Computed values

With HSE06+D3(BJ), we obtain for a •O≡Hf3 center near the interface of a-HfO2 with single-layer MoS2 (1.5 Å deep in a-HfO2, measured from interface 2) (remark: one site in one model; a metastable level; this method missed its lab check) a trap energy above the valence band of 1L MoS2, 0/-1 transition of 0.37 eV, a transition level below conduction band of monolayer MoS2 (0/-1) of 1.75 eV, a (0/-1) charge transition level above the a-HfO2 VBM of 1.27 eV and a thermodynamic transition level (0/-1), energy below the conduction band minimum of amorphous HfO2 of 4.28 eV.